Calculated properties

CdZn2Hg3S3Se3 in P31m, trigonal / PET-OMAD-S (machine-learned potential) / volume 24.7 Å³ per atom